- MgAl2SiN4 in Pc, temperature: 300: Boltzmann equation in PET-MAD, on a structure that the potential relaxed and DFT didn't fractional contribution of the wave-like channel to κ_ph at T = 300 K from the BTE using a machine-learning potential (MLP) 0.30 %, 4-phonon scattering normalised by total scattering for heat-transporting modes at 300 K (phonon Boltzmann equation, MLFF) 1.9 %, phonon mean free path at which the normalized cumulative κ_L reaches 0.5 (BTE with an MLFF, T = 300 K) 231.9 nm, lattice thermal conductivity along the a axis at 300 K from the Boltzmann transport equation with a machine learning interatomic potential 96.22 W/mK, BTE-calculated LTC along the b axis at 300 K using a machine-learning force field (MLFF) 90.75 W/mK, c-axis lattice thermal conductivity at 300 K from the Boltzmann transport equation with a machine-learned potential 94.98 W/mK